Computed values

## trigonal Sn<sub>2</sub>Sb<sub>2</sub>O<sub>5</sub> (space group P-3m1)
DFT-LDA results
volume: 15.4 Å³/atom

## tetragonal Sn<sub>2</sub>OS (space group P-4m2)
rev-vdW-DF2 results
volume: 22.1 Å³/atom

## MnCoPdNi (space group Pmmm)
PET-OMat-S (machine-learned potential) results
volume: 12.5 Å³/atom

## trigonal rubidium iron molybdate (space group P-3m1)
PET-OMat-S (machine-learned potential) results
volume: 18.1 Å³/atom